Simulation summary

| Crystal | Case | Functional | Remark | Selenium 3d5/2 core-electron binding energy shift (ΔCEBE) from Se bonded to 2 H in gaseous H2Se [eV] |
|---|---|---|---|---|
| gaseous bis(trimethylsilyl)selenium (Se(SiMe3)2) | Se atom (bonded to 2 Si), isolated molecule | PBEsol ΔSCF on r²SCAN+rVV10 geometries | its lab check passed, but lacked some of these elements | -2.53 |